compound & symmetry & case & method & remark & transition level (0/2+) above Ev [eV] & transition level (0/2+) below Ec [eV] \\
\hline
Zn2SnO4 & P4122 & interstitial Ar & HSE06 hybrid DFT & the carriers may be the host's own; a lower state may be missing; the guest may have taken a host atom's site; the host's gap may be too narrow; this method missed its lab check & 1.69 & 1.62 \\